orthorhombic Pd2 Y1 Zr1 in #38; DFT (r2SCAN); volume 20.5 Å³/atom